DFT results

Calculations on the initial uptake of methylsilane with no inhibitor on H-terminated Si(100)-(2×1) (one H per dimer atom) vs. a-SiO2 (4.1 OH/nm²) (precursor at 10 Pa) with transition-state theory on HSE06-D3(BJ)//r²SCAN+rVV10 (no better than guessing on published processes) (remark: r2SCAN+rVV10 missed its lab check on sticking probabilities; first steps on ideal surfaces, not a film's selectivity; one patch of a glass that a learned potential made; the slab has a lower form; this approach missed its lab check on selectivity) yield a log10 of the uptake rate on H-terminated Si over that on SiO2 (400 °C) of -5.1, a log10 of the uptake rate on H-terminated Si over that on SiO2 (500 °C) of -4.2 and a log10 of the uptake rate on H-terminated Si over that on SiO2 (600 °C) of -4.2.